DFT results

Sn2CdS3 (Cmmm), Cmmm ordered phase by rVV10 (remark: doubtful: it includes the strain energy of another functional's geometry) -> enthalpy of formation -0.58 eV/atom
Ti3ZnIn2 (P4/mmm) by PET-MAD-S 1.6 (machine-learned potential) -> enthalpy of formation -0.22 eV/atom
CoNi3Cu4 (Cmm2) by DFT (PBEsol) -> enthalpy of formation 0.07 eV/atom
Na2CaBe2F8 (R-3m) by HSE06 hybrid DFT -> enthalpy of formation -3.41 eV/atom
Re4CrSi3 (I4/mcm) by SevenNet-0 (machine-learned potential) -> enthalpy of formation -0.20 eV/atom
Rb2MoBr5I (I4mm) by mBEEF (remark: doubtful: it includes the strain energy of another functional's geometry) -> enthalpy of formation -1.31 eV/atom
CuIrBr6 (C2/m) by rev-vdW-DF2 -> enthalpy of formation -0.47 eV/atom
HfFe2Ge (Fm-3m) by vdW-DF -> enthalpy of formation -0.21 eV/atom
MgCd3Ta2Pd18 (I4mm) by PET-OMAD-S (machine-learned potential) -> enthalpy of formation -0.44 eV/atom
Pt5NiP (P4/mmm) by rSCAN (remark: doubtful: it includes the strain energy of another functional's geometry) -> enthalpy of formation -0.23 eV/atom
Al3B5Sb5As3 (P3m1) by TPSS (remark: doubtful: it includes the strain energy of another functional's geometry) -> enthalpy of formation 0.29 eV/atom
Sc4PSeS2 (Imma), Imma configuration, 62% heteroatomic pairs by PET-OMat-S (machine-learned potential) -> enthalpy of formation -1.73 eV/atom